Calculated properties

When HfTa3 (Fm-3m, cubic) is calculated with PBEsol, the bulk modulus is 176 GPa.